Calculated properties

Crystal & System & Theory & Remark & Result \\
\hline
reaction AlH3(N(CH3)3)* → AlH2(N(CH3)3)* + H* on Ru(0001) precovered with 1.3 hfac per nm² & 1.59 nm² cell, hfac: hexafluoroacetylacetonate & rev-vdW-DF2 & - & Al–H distance in the transition state, breaking bond 2.46 Å; magnitude of the imaginary frequency at the transition state in the rigid-slab approximation 380 cm⁻¹; net adsorbate charge at the transition state from Bader analysis 1.03 e; ΔZPE‡ (forward) -0.06 eV \\
the reaction AlH(CH3)2* → Al(CH3)2* + H* on Al/Sc-terminated Al3Sc(111) precovered with 2.5 (MeCp) per nm² & 2.03 nm² cell & rev-vdW-DF2 & the surface itself rearranges; the layer rearranges into a higher form than its reference, and a lower one may exist; may include a further rebuilding of the surface & Al–H distance in the transition state, breaking bond 2.36 Å; magnitude of the imaginary frequency at the transition state in the rigid-slab approximation 101 cm⁻¹; net adsorbate charge at the transition state from Bader analysis -1.01 e; ΔZPE‡ (forward) -0.06 eV \\
reaction AlH(CH3)2* → Al(CH3)2* + H* on Al-terminated γ-TiAl(110) precovered with 7.3 I per nm² & lateral cell area: 1.37 nm² & rev-vdW-DF2 & the layer has a lower arrangement that the search missed; the surface itself rearranges; counts from the reactant's rearranged layer; the search may have missed a lower arrangement of the layer; may include a further rebuilding of the surface; the barrier may be too low, as DFT didn't follow the whole path & Al–H distance in the transition state, breaking bond 2.06 Å; magnitude of the imaginary frequency at the transition state in the rigid-slab approximation 25 cm⁻¹; net adsorbate charge at the transition state from Bader analysis -0.01 e; ΔZPE‡ (forward) -0.02 eV \\
the reaction AlH3(N(CH3)3)* → AlH2(N(CH3)3)* + H* on Al-terminated RuAl(100) precovered with 1.9 dmbd per nm² & 1.61 nm² cell, dmbd: 2,3-dimethylbutadiene & rev-vdW-DF2 & - & Al–H distance in the transition state, breaking bond 3.72 Å; magnitude of the imaginary frequency at the transition state in the rigid-slab approximation 364 cm⁻¹; net adsorbate charge at the transition state from Bader analysis -0.54 e; ΔZPE‡ (forward) -0.08 eV \\
the reaction AlH(iPr-amd)* → Al(iPr-amd)* + H* on Al-terminated NiAl(100) & iPr-amd: N,N'-diisopropylacetamidinate & rev-vdW-DF2 & - & Al–H distance in the transition state, breaking bond 3.06 Å; magnitude of the imaginary frequency at the transition state in the rigid-slab approximation 422 cm⁻¹; ΔZPE‡ (forward) -0.03 eV \\